Calculated properties

DFT-HSE06 predicts that a neutral Te-site vacancy in AlIn2Te4 (space group I-42m) (28-atom cell, from the pure elements) (remark: doubtful: it includes the strain energy of another functional's geometry) has a formation energy of 0.87 eV.
MACE-MPA-0 (machine-learned potential) predicts that a neutral Cr-on-P antisite (6-fold site) in MgCr6P4 (space group P-6m2) (33-atom cell, from the pure elements) has a formation energy of 2.38 eV.
DFT-PBEsol predicts that a neutral Sr-site vacancy (14-fold site) in Ga5InSr5 (space group P-6m2) (33-atom cell, from the pure elements) has a formation energy of 1.23 eV.
DFT-r2SCAN gives a neutral Cu-site vacancy in ordered CuIn0.5Ga0.5O2 (space group P-3m1) (32-atom cell, from the pure elements) a formation energy of 1.34 eV.